First-principles data

rev-vdW-DF2//r2SCAN+rVV10 predicts that the reaction 2 SiC4H11O3* → SiC4H12O3* + C4H9 + SiHO3* at a full inhibitor layer of butyltrihydroxysilane (bound by Si(nBu)(OH)3 → SiC4H11O3* + ½ H2; 5.1 per nm²) on clean Ru(0001) (1.57 nm² supercell) (remark: r2SCAN+rVV10 missed its lab check on layers' densities and losses) has an energy barrier to reaction of 2.56 eV.